DFT results

| Compound | Symmetry | Case | Theory | Remark | Result |
|---|---|---|---|---|---|
| ZrIr | Cmcm, #63 | r2SCAN-relaxed structure, a < c < b | r²SCAN with spin–orbit coupling | - | product of bulk resistivity and electron mean free path for current along a, with constant mean free path 9.89 ×10⁻¹⁶ Ω m²; product of bulk resistivity and electron mean free path for current along b, with constant mean free path 54.0 ×10⁻¹⁶ Ω m²; ρλ along the c axis at constant λ 22.1 ×10⁻¹⁶ Ω m²; resistivity-mean free path product ρλ in the constant-λ approximation (from the orientationally averaged conductivity) 18.2 ×10⁻¹⁶ Ω m² |
| CH$_2$C(CH)NC(CH$_3$)NC(CH$_2$)CH$_2$ adsorbed on Ni-terminated δ-Ni$_2$Si(100) (axes b < a < c) | - | - | r²SCAN+rVV10//rev-vdW-DF2 | the same calculation in rev-vdW-DF2 missed its lab check | ΔE$_f$ (vs. CH$_4$(g), NH$_3$(g), H$_2$(g)) 9.14 eV |
| CH$_3$CHCH on Mo(321) | - | - | r²SCAN+rVV10//rev-vdW-DF2 | the same calculation in rev-vdW-DF2 missed its lab check; some starts fell apart, so it may be short-lived | E$_{form}$ using CH$_4$ gas and H$_2$ gas as references 1.44 eV |
| OH-terminated amorphous Al$_2$O$_3$ (7.2 OH nm⁻²) | - | reaction SiMe3(NMe2) → SiMe3* + NMe2* (SiMe3(NMe2) = (dimethylamino)trimethylsilane), 1.11 nm² periodic slab model | optB88-vdW//r²SCAN+rVV10 | not checked against measurements; one patch of a glass that a learned potential made; the slab has a lower form | final-state energy with products adsorbed, relative to reactants at infinite separation -0.19 eV |
| perovskite-phase BaZrO$_3$ with Ca occupying 2 of the Ba sites in 8 formula units | - | single quasirandom supercell optimized at zero stress, Pmm2, pseudocubic axes ordered a ≤ b ≤ c | r²SCAN+rVV10 | not checked against measurements | cell length a 4.148 Å; length of lattice vector b 4.154 Å; lattice constant c 4.161 Å; volume per f.u. 71.70 Å³ |
| NH adsorbed on Al/Sc-terminated Al$_3$Sc(111) | - | periodic surface cell of 1.16 square nanometres | optB88-vdW//rev-vdW-DF2 | not checked against measurements; the surface itself rearranges | mean reaction energy per adsorbate for forming the adlayer from NH$_3$(g) and H$_2$(g), at 13.8 nm⁻² -1.19 eV |
| clean tungsten (110) surface | - | reaction RuCpEt(CO)2 → Ru(C5H5)(CO)2* + Et* (RuCpEt(CO)2 = dicarbonyl(cyclopentadienyl)(ethyl)ruthenium), A = 1.13 nm², P = 10 Pa | transition-state theory on optB88-vdW//r²SCAN+rVV10 | r2SCAN+rVV10 missed its lab check on sticking probabilities; with estimated vibrations | base-10 logarithm of the unimolecular rate constant from the adsorbed state in s⁻¹ at 250 °C 8.5 |
| OH-terminated amorphous SiO$_2$ (4.1 OH nm⁻²) | - | reaction Mo(C6H6)2 → Mo(C6H6)* + C6H6, 1.45 nm² periodic slab model | HSE06-D3(BJ)//r²SCAN+rVV10 | r2SCAN+rVV10 missed its lab check on barriers; a lower path may exist; a structure isn't fully relaxed; one patch of a glass that a learned potential made; the products lie above the transition state; the slab has a lower form | TS energy relative to separated reactants 0.67 eV |
| Ta | Im$\bar{3}$m, #229 | suspended 1.32 nm diameter [100]-oriented nanowire, 25 atoms in one repeat length | r2SCAN | magnetic here, unlike the bulk, perhaps spuriously; functionals differ widely on its moments | DOS at E$_F$ 1.12 states/(eV atom) |
| an O vacancy in amorphous InGaZnO4 (cooled at 3 K/ps) | - | 168-atom sample no. 7 | HSE06 (relaxed in HSE06) | a learned potential made the glass; not checked against measurements | long-range migration barrier from the lowest-energy site, charge state +2 1.34 eV |
| Zn and Ti co-doped wurtzite GaN (8.33% and 8.33% of cation sites, respectively) | - | 0 GPa, Ga$_{40}$Zn$_4$Ti$_4$N$_{48}$ quasirandom supercell, single configuration | PBEsol | not checked against measurements | static k value perpendicular to the c-axis at fixed strain 11.10; ε$_{zz}$ (static, z ∥ c) at constant strain 13.12 |
| BaAlGeF | P4/nmm, #129 | r²SCAN geometry | PBEsol + Boltzmann transport with a constant mean free path | not checked against measurements | Δρ$_⊥$/ρ$_0$ (orbital, averaged over three axes, Bλ = 100 T·nm) 6.3 %; Δρ$_⊥$/ρ$_0$ (orbital, averaged over three axes, Bλ = 1000 T·nm) 180 %; longitudinal orbital MR ratio [ρ(B) − ρ(0)]/ρ(0) at Bℓ = 100 T nm, three-axis mean 4.7 %; longitudinal orbital MR ratio [ρ(B) − ρ(0)]/ρ(0) at Bℓ = 1000 T nm, three-axis mean 39 % |
| clean Si(001)-2×1 | - | band of the scissor of SiH2 bonded to C and Si (mixed with the antisymmetric deformation of SiH3 bonded to Si; one mode per cell) at the reacting site after the step Si2H6(g) → Si2H5* + H* (at the two atoms of one dimer (bare Si and bare C)), 2.4 nm² cell | rev-vdW-DF2 | not checked against measurements; the product may have lower forms | out-of-plane IR intensity per cell 0.4 km/mol |
| t-HfO$_2$:La (P42/nmc) with 6.25% La on the cation sublattice and 1.56% charge-compensating V_O on the O sublattice | - | in-plane lattice fixed to the polar phase's (111) plane at -3% biaxial strain, most stable orientation of this phase, one Hf$_{30}$La$_2$O$_{63}$ special quasirandom structure | r²SCAN+rVV10 | the tetragonal cell is distorted, and is tetragonal only on average | Q$_{Bader}$(La), mean 2.14 e; Q$_{Bader}$(Hf), mean 2.73 e; Q$_{Bader}$(O), mean -1.37 e |
| Si–O bond cleavage in SiH$_2$(OH)–OSiH$_3$ (HSQ cluster model) by H2O in aqueous solution | - | 3 additional explicit water molecules, pure water, associative mechanism | PBE0-D3(BJ)/SMD//B3LYP-D4 | this method missed its lab check | Gibbs energy change ΔG for forming the prereaction complex from the separated reactants at 25 °C 12.9 kJ mol⁻¹; ΔG of the adduct intermediate with respect to the separate reactants at 25 °C 77.4 kJ mol⁻¹; free energy of the product complex with respect to the isolated reactants at 25 °C 19.3 kJ mol⁻¹ |
| PtAl$_2$ | Fm$\bar{3}$m, #225 | - | r2SCAN | - | mean net Bader charge per Pt atom -3.83 e; mean net Bader charge per Al atom 1.91 e |
| MnP-type NiSi | - | - | LAK | not checked against measurements | ballistic-limit conductance per cross-sectional area, current crossing the (001) plane 0.510 ×10¹⁵ S/m²; ballistic-limit conductance per cross-sectional area, current crossing the (100) plane 0.631 ×10¹⁵ S/m²; ballistic-limit conductance per cross-sectional area, current crossing the (010) plane 0.559 ×10¹⁵ S/m²; ballistic-limit conductance per cross-sectional area, current crossing the (110) plane 0.599 ×10¹⁵ S/m²; ballistic-limit conductance per cross-sectional area, current crossing the (101) plane 0.619 ×10¹⁵ S/m²; ballistic-limit conductance per cross-sectional area, current crossing the (011) plane 0.559 ×10¹⁵ S/m² |
| an isolated pair of neutral K and Kr atoms | - | lowest electronic state found | scalar-relativistic r²SCAN | - | highest occupied molecular orbital (HOMO) energy at r = 1.2 Å -2.52 eV; highest occupied molecular orbital (HOMO) energy at r = 1.3 Å -3.15 eV; highest occupied molecular orbital (HOMO) energy at r = 1.4 Å -3.09 eV; highest occupied molecular orbital (HOMO) energy at r = 1.5 Å -2.75 eV; highest occupied molecular orbital (HOMO) energy at r = 1.6 Å -2.58 eV; highest occupied molecular orbital (HOMO) energy at r = 1.8 Å -2.44 eV |
| amorphous In-Ga-Zn oxide (In:Ga:Zn = 1:2:1) | - | O atom (bonded to 3 In and 1 Ga at 1.98 to 2.23 Å), defect-free, quenched sample 4 | HSE06 on r²SCAN geometries | such values missed their lab check; a learned potential made the glass | ¹⁷O quadrupole coupling constant (C_Q) 1.72 MHz |
| adsorbate-free Co(0001) | - | surface Co atom (bonded to 2 H and 9 Co; 0.1 Å above the adsorbate-free surface's top heavy atom) beside reacted CoCp2 (split into C10H8Co (on Co) and 2 × H (on Co)), surface concentration Γ = 1.19 nm⁻² | r²SCAN ΔSCF on r²SCAN+rVV10 geometries | its lab check passed, but had no case like this; other products may be lower; about the mean of a spin-split line | ΔBE(Co 2p3/2) vs. the substrate peak -0.06 eV; Co 2p3/2 CLS in the initial-state approximation, relative to the substrate peak -0.08 eV; screening component of the substrate-referenced cobalt 2p3/2 binding-energy shift 0.02 eV |
| 3C-SiC | F$\bar{4}$3m, #216 | Ca atom occupying a Si lattice site | r2SCAN | - | d$_{min}$(Ca–C), q = +1 2.26 Å; off-centre displacement of the Ca atom at charge +1 0.01 Å; d$_{min}$(Ca–C), q = 0 2.23 Å; off-centre displacement of the Ca atom at charge 0 0.17 Å; d$_{min}$(Ca–C), q = -1 2.23 Å; off-centre displacement of the Ca atom at charge -1 0.16 Å |
| formation of the IrH⁺/Cl⁻ ion pair in electron collisions with free IrHCl molecules | - | - | CCSD(T)//ωB97X-D3(BJ) | not checked against measurements | E$_{th}$ (thermochemical, 0 K) 8.54 eV |
| CuAu-ordered GaAlAs$_2$ | P$\bar{4}$m2, #115 | Ru interstitial, ordered phase of the alloy | r²SCAN with HSE06 band edges | a lower state may be missing; a charge may not be stable | lowest stable net charge -2 e |
| amorphous multicomponent oxide with In, Ga and Zn cations in a mole ratio of 1:3:2 | - | O atom (neighbours Ga at 1.83 Å (which has 3 O), Zn at 1.95 Å (4 O), In at 2.16 Å (5 O); 3.12 Å from the defect) at an O vacancy (charge +1; the missing O was bonded to 2 Ga and 1 Zn; nearest metals Ga at 1.9 Å, Zn at 2.0 Å, Ga at 2.2 Å, Ga at 3.7 Å and Zn at 3.9 Å) | HSE06 on r²SCAN geometries | a learned potential made the glass; this form is never the stable one in HSE06 | s-orbital spin population in the atom's PAW sphere 0.004 electrons; spin-up minus spin-down p occupancy of the atom's PAW sphere 0.057 electrons |
| β-Si$_3$N$_4$ | - | Ge-H pair ($\mathrm{Ge_{Si}}$–$\mathrm{H_{i}}$), charge 0, spin 1/2, about Cs symmetry, nucleus: Si with 4 N at 1.71 to 1.77 Å, 2.77 Å from the atom with the most spin, mean of 2 alike | PBEsol on HSE06 geometries | this charge is never the stable one; the isotropic part lacks core polarization | ²⁹Si isotropic hyperfine coupling constant 0.57 MHz; silicon-29 dipolar hyperfine coupling constant (A∥ − A$_{iso}$)/2 -1.06 MHz |
| aqueous equilibrium [B(OH)4]⁻ + C4H6O6 ⇌ [B(C4H4O6)(OH)2]⁻ + 2 H2O | - | ligand, in any protonation state: L-tartrate | ωB97M-V/SMD//B3LYP-D4 with 12 explicit outer waters plus a DLPNO-CCSD(T) correction found without them | not checked against measurements, and ωB97M-V/SMD's mean absolute error on binding constants is 1.8 log units | decimal logarithm of the equilibrium constant K at 25 °C 8.3 |
| H interstitial near the amorphous Al$_2$O$_3$/amorphous InGaZnO$_4$ interface | - | site in a-Al$_2$O$_3$ at 5.2 Å from interface no. 2, bound to 1 O in the +1 state and to 3 Al in the -1 state | r2SCAN | one site in one model; one charge is only metastable; its depth differs with its charge; the same calculation in HSE06 missed its lab check | +1/-1 trap level above the valence band edge of amorphous InGaZnO$_4$ 2.92 eV |
| amorphous indium-gallium oxide (2:1 In:Ga) | - | O atom (bonded to 4 In at 2.07 to 2.46 Å), no defects, quench #1 | LAK on r²SCAN geometries | such values missed their lab check; a learned potential made the glass; the sign means little, as η is near 1 | ¹⁷O quadrupole coupling constant (C_Q) -2.59 MHz |
| first transition state in the aqueous oxidation of the Si-H bond of Si(OSiH3)3-H (a cluster model of silicon's native oxide) by HO2⁻ | - | 3 further explicit waters, etchant at 1 mol/L, multistep oxidation; at this point: Si-O forms | B3LYP-D4/C-PCM | - | silicon–hydrogen separation along the bond to the leaving group 1.459 Å; abs(ν$_{imag}$) 89 1/cm; forming Si–O bond distance 2.487 Å; angle between the forming bond and the leaving-group bond 76 deg |
| the gas-phase ion-pair formation e⁻ + InCl2(OH2) → InCl2⁻ + H2O⁺ + e⁻ | - | - | ωB97M-V//ωB97X-D3(BJ) | not checked against measurements | E$_{th}$ (thermochemical, 0 K) 9.80 eV |
| one Cl atom replacing one O atom in amorphous In-Zn oxide (In:Zn atomic ratio 1:5) | - | O site whose first shell was Zn at 1.96, 1.99, 2.01 and 2.09 Å, electron chemical potential at the CBM, atomic chemical potentials set by ½Cl$_2$ and ½O$_2$ | HISS | a learned potential made the glass; not checked against measurements; one site in one model; the ion has left its site, so it's more like an interstitial near a neutral vacancy; includes a lasting rearrangement of the glass | E$_{form}$, charge state -1 3.50 eV |
| BN(C(CH$_3$)(NCH$_3$))(CH$_3$)* → Me-amd* + B* on Ru(0001) | - | Me-amd: N,N'-dimethylacetamidinate | harmonic transition-state theory on optB88-vdW//rev-vdW-DF2 | the same calculation in rev-vdW-DF2 missed its lab check on barriers | log10 k$_f$(200 °C) in s⁻¹ 0.8; log10 k$_f$(300 °C) in s⁻¹ 2.9; log10 k$_f$(400 °C) in s⁻¹ 4.3; log10 of the reverse reaction rate per site in s⁻¹ at unit coverages and 300 °C 8.2 |